Simulation summary

perovskite SrTiO3 with 1 Sr vacancy and 1 O vacancy in 4 formula units, lowest arrangement found, stress-free, space group Cm, pseudocubic axes a ≤ b ≤ c | LDA (remark: not checked against measurements; functionals disagree on whether it's polar; the cell is polar, so this may be a frozen ferroelectric's response; omits the quantum motion that keeps real SrTiO3 non-polar; includes local shifts around the defects) | ionic polarization from formal charges 21.9 μC/cm²
Mo(110), with half a layer of O in threefold hollows (2×1), C atom (bonded to H, 2 C and Co; one of 5 alike) of intact adsorbed CoCp(CO)2, coverage 0.89 per nm² | r2SCAN on r2SCAN+rVV10 geometries | Bader charge of C (ground state) -0.11 e | Bader charge of C (with the core hole, counting its charge) -1.24 e | adsorbate's gain of Bader electrons with the core hole (which overstates the charge transfer) 0.77 | range of the initial-state C 1s shifts over the like atoms (highest less lowest) 0.15 eV
interstitial N at the coincidence interface of B20 CoSi(001) with TiN(001), interfacial solute density of one atom per 0.77 nm², 4:9 surface cells in coincidence at 0°, TiN side strained by -2.4% and -2.4% | PBEsol (remark: the same calculation in r2SCAN missed its lab check; an idealized interface, with no sites tried inside the TiN; the interface was relaxed in a higher electronic state) | Rice-Wang change in the work of separation per solute atom (negative if embrittling) (solute on the CoSi fracture surface) 0.33 eV
MgO [Fm-3m], Cu on Mg's site, with the pure elements as reservoirs | rev-vdW-DF2 with HSE06 band edges (remark: not checked against measurements) | formation energy with Fermi level in mid gap 5.08 eV | most stable charge with Fermi level in mid gap 0.00 e
Ru [No. 194], substitutional W on the Ru site at a prismatic ⟨a⟩ edge dislocation, b = 1/3⟨11-20⟩, line direction [0001], slip plane (1-100), one defect per 8.5 Å of dislocation line | RPBE on PBEsol geometries (remark: the same calculation in r2SCAN missed its lab check in other metals) | binding energy to the dislocation (positive if they attract) 0.38 eV
the reaction H2O* + I* → HI* + OH* on Si-terminated NbSi2(10-12) | harmonic transition-state theory on optB88-vdW//rev-vdW-DF2 (remark: the same calculation in rev-vdW-DF2 missed its lab check on barriers) | log10 of the forward rate constant in s⁻¹ (200 °C, per site at unit coverages) 5.6 | log10 of the forward rate constant in s⁻¹ (300 °C, per site at unit coverages) 6.6 | log10 of the forward rate constant in s⁻¹ (400 °C, per site at unit coverages) 7.4 | log10 of the backward rate constant in s⁻¹ (300 °C, per site at unit coverages) 10.7
the Σ43 (335)[1-10] symmetric tilt grain boundary in diamond-cubic C | PBEsol (remark: from thin grains and few k-points, so it can be tenths of an eV off) | calculated band gap 3.99 eV
gas-phase reaction e + Rh(NH2)(OAc)2 → NH2⁺ + Rh(OAc)2 + 2e | B2GP-PLYP-D3(BJ)//ωB97X-D3(BJ) (remark: not checked against measurements) | thermochemical threshold energy at 0 K 13.07 eV